Calculated properties

crystal, system, theory, remark, ΔE_ads(C) vs. CH4(g) − 2 H2(g) (< 0 exothermic) [eV]
carbon atom adsorbed on the (111) surface of molybdenum, lowest-energy site at a coverage of 1.9 C/nm², r2SCAN+rVV10 on rescaled rev-vdW-DF2 geometries, the same calculation in rev-vdW-DF2 missed its lab check on pure metals, 1.32